Calculated properties

In2Zn3Se6 in #146, +0.75% uniaxial deformation along [11-20] by DFT-HSE06 → me* 0.15 m_0
Cd2Pb3S5 in #139, (100) plane strained biaxially by +1.5%, remaining dimensions unchanged by DFT-r2SCAN → me* 0.28 m_0
K4InBrCl4 in Cm by AM05 (remark: doubtful) → me* 0.63 m_0
C3H3N7O3 in #2, -0.8% (100) biaxial strain by HSE06+D3 → me* 7.81 m_0
Sn3Ba8GeP8 in #1, -2.4% (001) biaxial strain by DFT-r2SCAN → me* 0.55 m_0
HfGe2Si3N8 in #9 by LAK → me* 0.43 m_0
Rb4WO5 in I4, on the lattice of Cs4WO5 by DFT-r2SCAN → me* 0.61 m_0
BeHgCd2Te4 in #8 by DFT-r2SCAN → me* 0.09 m_0